TaBiSr2O6 in I4/m, tetragonal was studied in DFT (LDA), where its average electron effective mass equals 0.60 m₀.

Within PBE+D3(BJ), SnSeS in P1, triclinic (biaxially strained by +0.5% in the (001) plane) is found to have an average electron effective mass of 0.31 m₀.

Within DFT-r2SCAN, ScCu3Se3 in R-3 is found to have an average electron effective mass of 1.04 m₀.

Within DFT (LDA), WSeTe in P63mc (+2% uniaxial strain along [11-20], other dimensions held) (remark: doubtful) is found to have an average electron effective mass of 0.45 m₀.

Within GLLB-SC, cubic SnCsBr3 in Pm-3m, cubic (+2% uniaxial strain parallel to [110]) is found to have an average electron effective mass of 0.20 m₀.

Within LAK, Pb3SnTi2O9 in Cmmm (remark: doubtful) is found to have an average electron effective mass of 3.44 m₀.

Within PBE+D3(BJ), Be4I5Br3 in P1, triclinic is found to have an average electron effective mass of 0.91 m₀.

Within DFT-PBEsol, PdK2C2 in P-3m1, trigonal is found to have an average electron effective mass of 0.37 m₀.

ZnS in P6_3mc, hexagonal ((0001)-plane biaxial strain: +1.6%, cell clamped out of plane) was studied in DFT-PBEsol, where its average electron effective mass equals 0.16 m₀. In the lab, unstrained ZnS (phase not stated) shows an electron mass of 0.28 m_e (300 K).

Zr2SrBaO6 in Imm2, orthorhombic was studied in DFT-PBE (remark: doubtful: the cell may not be fully relaxed), where its average electron effective mass equals 0.53 m₀.

K2ClBr in R-3m, rhombohedral was studied in DFT-PBEsol, where its average electron effective mass equals 0.40 m₀.

Al2ScInN4 in P3m1, trigonal (with the lattice vectors of InGaAl2N4) was studied in DFT-PBE, where its average electron effective mass equals 0.32 m₀.

Within DFT-r2SCAN, CdZnSn2O6 in R3 is found to have an average electron effective mass of 0.21 m₀.

GaAlP2 in P3m1 (+1% uniaxial strain along [0001], other dimensions held) was studied in DFT-PBE, where its average electron effective mass equals 0.30 m₀.

Mo2W2S3Se5 in Cm, monoclinic (biaxially strained by +2% in the (100) plane) was studied in PBE+D3(BJ), where its average electron effective mass equals 0.59 m₀.

Within GLLB-SC, VAsO5 in P-1, triclinic (remark: doubtful) is found to have an average electron effective mass of 7.01 m₀.

Within AM05, Mg2SnSiO6 in Cc is found to have an average electron effective mass of 0.40 m₀.

La2GaBO6 in Fm-3m was studied in DFT (LDA), where its average electron effective mass equals 0.42 m₀.

Within DFT-PBEsol, SnC2O6 in C222, orthorhombic is found to have an average electron effective mass of 0.64 m₀.

Within DFT-r2SCAN, Tl2Cs2Br3Cl3 in Fmm2, orthorhombic is found to have an average electron effective mass of 0.28 m₀.

Within DFT-PBEsol, SiGeP2O in P2_1, monoclinic (biaxially strained by +0.5% in the (010) plane) is found to have an average electron effective mass of 0.37 m₀.

Within DFT-r2SCAN, HfGe2Si3N8 in C2, monoclinic is found to have an average electron effective mass of 0.45 m₀.

Within DFT-PBE, Hf2SrBaO6 in Pmm2, orthorhombic (biaxially strained by +1% in the (100) plane) is found to have an average electron effective mass of 0.51 m₀.

Within AM05, GeSi2O6 in C2, monoclinic is found to have an average electron effective mass of 0.53 m₀.